First-principles data

Y2SSe2 (C2/m) by evGW@r²SCAN → calculated energy band gap 2.96 eV
Sc₂In₃GaN₆ (100) surface (No. 12), 14.4 Å slab by r2SCAN → calculated energy band gap 0.00 eV
ordered CaIn₀.₅Ga₀.₅N (No. 99) by PBEsol → calculated energy band gap 0.00 eV
Mg₅Rh₆Cu (No. 71) by HSE12 → calculated energy band gap 0.00 eV
ScHfZnIn (P4mm), (110) surface, 8.9 Å film by optB88-vdW → calculated energy band gap 0.00 eV
PdNi₂Al₃ (101) surface (No. 123), 13.8 Å slab by r2SCAN → calculated energy band gap 0.00 eV
Nb₄NiInC₂ (112̄0) surface (No. 187), 7.8 Å slab by HISS → calculated energy band gap 0.00 eV
MnPdS₂ (112̄0) surface (No. 166), 7.8 Å slab by HSE06 → calculated energy band gap 0.00 eV
VWTaC3 (P3m1), (11-20) surface, 4.6 Å film by PBEsol → calculated energy band gap 0.00 eV
half-Heusler TiNiGe (No. 216) by GW (G₀W₀@r²SCAN) → calculated energy band gap 0.86 eV
ScAgZnAl (110) surface (No. 216), 4.5 Å slab by r²SCAN+SOC → calculated energy band gap 0.00 eV
Ti4GeSi (P4/mcc), (101) surface, 9.6 Å film by PBEsol → calculated energy band gap 0.00 eV
Ta₃MnRu₂ (110) surface (No. 123), 8.6 Å slab by PBEsol → calculated energy band gap 0.00 eV
Y2Co2Ga (C2/c) by MS-B86bl → calculated energy band gap 0.00 eV
MnFeAs (101̄0) surface (No. 189), 21.4 Å slab by HSE06 → calculated energy band gap 0.00 eV
Hf3S5Te (P31m), sheet, 4 layers by HSE06+D3 → calculated energy band gap 1.45 eV
wolframite-type scandium tantalate by PBEsol → calculated energy band gap 4.14 eV
Au₅Sn₄ (No. 87) by r2SCAN → calculated energy band gap 0.00 eV
CrSeBr (chromium selenide bromide) (No. 156), 2D sheet, 1 layer thick by HSEsol → calculated energy band gap 2.46 eV
MoPAs (110) surface (No. 12), 5.9 Å slab by HSE12 → calculated energy band gap 0.00 eV
CrPd₅Au₆ (001) surface (No. 71), 17.9 Å slab by r2SCAN (remark: not the ground state) → calculated energy band gap 0.00 eV
Au₂Cu₈Si (No. 12) by HISS → calculated energy band gap 0.00 eV
Ca2HgBr6 (C2/m), sheet, 2 layers by HSE06+D3(BJ) → calculated energy band gap 3.28 eV
HfNb₂VC₄ (100) surface (No. 139), 6.6 Å slab by HSE06 → calculated energy band gap 0.00 eV
Ti₇Rh (100) surface (No. 71), 6.1 Å slab by HSE06 → calculated energy band gap 0.00 eV
Zr₂AlSi₂ (010) surface (No. 15), 10.4 Å slab by HSE06 → calculated energy band gap 0.00 eV
IrCo4Pt (C2) by PBEsol → calculated energy band gap 0.00 eV
ordered Cs₀.₅K₀.₅CaSb (No. 99) by HSE06 → calculated energy band gap 2.08 eV
ordered Cs₀.₂₅K₀.₇₅VN₂ (No. 115) by DD-PBE0 (remark: doubtful: differences from other cells or methods may come from unequal k-meshes, smearings or other settings) → calculated energy band gap 0.85 eV
BaSr₂Au₆, (101̄0)-oriented film, ~7 Å slab cut parallel to {11-20} of the hexagonal parent structure, with Cu occupying the outermost Au sites by HSE06 → calculated energy band gap 0.00 eV
CuAsSe2, (100) film, about 8 Å thick (on the ordered crystal's own axes) by HISS → calculated energy band gap 1.05 eV
TiV2Mo, (110) film, about 9 Å thick, with Ta for the outermost Ti by HSE06 → calculated energy band gap 0.00 eV